HSE06 on r²SCAN geometries run on InGaZnO4 (amorphous, low density, 5.24 g/cm³), Zn atom (bonded to 4 O; 3.28 Å from the defect) at interstitial H (charge -1; as a hydroxyl; nearest metals Zn at 2.7 Å, In at 2.7 Å, Ga at 3.0 Å, Ga at 3.1 Å and In at 3.2 Å) (remark: such values missed their lab check; a learned potential made the glass; metals trap two of the electrons, and in HSE06 such forms are almost never as stable as charge +1; includes a lasting rearrangement of the glass) finished: C_Q (e²qQ/h) of ⁶⁷Zn = 35.3 MHz